Formula  Theory  Remark  Rh-O distance in the transition state (breaking bond) [Å]  Magnitude of the transition state's imaginary frequency (rigid slab) [cm-1]  Net Bader charge on the adsorbate in the transition state [e]  Zero-point correction to the forward barrier [eV]
dissociation of adsorbed Rh(CH<sub>3</sub>C(O)CHC(CH<sub>2</sub>)O)(C<sub>2</sub>H<sub>4</sub>)<sub>2</sub> into adsorbed Rh(C<sub>2</sub>H<sub>4</sub>)<sub>2</sub> and adsorbed CH<sub>3</sub>C(O)CHC(CH<sub>2</sub>)O on Rh(100)  rev-vdW-DF2  the barrier may be too low, as DFT didn't follow the whole path; the saddle is mainly another motion than the bond's breaking  2.79  76  -0.78  -0.02